First-principles data

Cs2MgS3 [P-1]
functional: Slack's formula on r²SCAN+rVV10's elastic constants
lattice thermal conductivity at 300 K from the Slack model: 0.5 W/m·K

Sr12BiTa7O32 [P1]
functional: Slack's formula on r²SCAN's elastic constants
lattice thermal conductivity at 300 K from the Slack model: 1.1 W/m·K

Cs20Li2Cu8TiNb8MoTe40 [C2]
functional: Slack's formula on r²SCAN's elastic constants
lattice thermal conductivity at 300 K from the Slack model: 0.1 W/m·K

Zn14AuHf13O42 [P1]
functional: Slack's formula on r²SCAN's elastic constants
lattice thermal conductivity at 300 K from the Slack model: 2.3 W/m·K